Calculated properties

At the r²SCAN level, rutile zinc fluoride shows an ε_∞ (isotropic average) of 2.417, a n_∞ (orientational average) of 1.555 and a linear birefringence (e-ray index minus o-ray index) of 0.032. Experimentally, it has a refractive index of 1.497 (rutile, single crystal).
According to GGA-PBEsol, orthorhombic AlCoCuTi (Pmm2) has a heat of formation of -0.22 eV atom⁻¹.